Within LDA, HgZn3SeTe3 (Amm2) is found to have a shear modulus (Hill average) of 21.68 GPa, a Young's modulus (Hill average) of 57.40 GPa, a Poisson's ratio (Hill average) of 0.324, a longitudinal speed of sound in a polycrystal of 3.585 km/s, a transverse speed of sound in a polycrystal of 1.830 km/s and an elastic Debye temperature of 202.2 K. Within PET-OMat-S+D3(BJ) (machine-learned potential), TiNiGe (Pnma) (+1.5% biaxial strain in the (001) plane, other dimensions held) is found to have an energy relative to the unstrained cell of 6.382 meV/atom and a mean in-plane stress, positive in tension of 4.922 GPa. Within PET-MAD-S 1.6 (machine-learned potential), Hf2Ti3MoN6 (P-3m1) is found to have a lowest optical phonon at the zone centre (negative if imaginary) of 31.43 cm⁻¹. TiRuFeGe (F-43m) was studied in PBEsol, where its lowest optical phonon at the zone centre (negative if imaginary) equals 225.1 cm⁻¹. Within PBEsol, BaSiCl6 (Fm-3m) is found to have a bulk modulus of 24 GPa. Within PBEsol, Rb3TeH (Pm-3m) (remark: without LO-TO splitting) is found to have a highest zone-center phonon of 649 cm-1. CaAg2S2 (P-3m1) was studied in r²SCAN, where its formation energy equals -1.05 eV/atom. Within LDA, MgCd2HgSeTe3 (Cm) is found to have a volume of 31.7 Å³/atom. Within PBEsol, VIrSn (F-43m) is found to have a formation energy of -0.31 eV/atom. AlBAs2 (P-4m2) was studied in PBEsol, where its lowest optical phonon at the zone centre (negative if imaginary) equals 116.1 cm⁻¹, its mean lattice thermal conductivity at 300 K equals 74.81 W/(m K), its lattice thermal conductivity across the c axis at 300 K equals 79.57 W/(m K), its lattice thermal conductivity along the c axis at 300 K equals 65.28 W/(m K) and its mean lattice thermal conductivity at 300 K with a single isotope of each element equals 75.87 W/(m K). Mn2NiPt9 (P-3m1) was studied in PBEsol, where its density of states within about 0.4 eV of the Fermi level equals 1.093 states/eV per atom, its spin polarisation near the Fermi level equals 1.77 %, its shear modulus (Hill average) equals 103.0 GPa, its Young's modulus (Hill average) equals 272.1 GPa, its highest zone-centre vibration of the computed cell equals 215.9 cm⁻¹ and its largest spin moment on one atom equals 3.726 μB. Within PET-MAD-S 1.6 (machine-learned potential), RbIBrCl (R3m) is found to have a volume of 36.2 Å³/atom. CdGa4P4Se (R3m) (+1% uniaxial strain along [0001], other dimensions held) was studied in GW (G0W0@PBE), where its calculated band gap equals 1.98 eV. MgScTi (P3m1) was studied in PBEsol, where its resistivity times mean free path, ρλ (mean over directions) equals 21.71 10⁻¹⁶ Ω m², its resistivity times mean free path, ρλ (in the basal plane) equals 19.02 10⁻¹⁶ Ω m², its resistivity times mean free path, ρλ (along c) equals 30.28 10⁻¹⁶ Ω m², its Poisson's ratio (Hill average) equals 0.275, its longitudinal speed of sound in a polycrystal equals 5.788 km/s and its transverse speed of sound in a polycrystal equals 3.222 km/s. Within PET-OMat-S (machine-learned potential), Cu2InGaS4 (I-4) (sheared by +1.8% between the [001] and [110] axes) is found to have a lowest optical phonon at the zone centre (negative if imaginary) of 69.15 cm⁻¹. HfS (P63/mmc) was studied in AM05, where its density of states within about 0.2 eV of the Fermi level equals 0.283 states/eV per atom and its mean Fermi velocity equals 5.171 10⁵ m/s.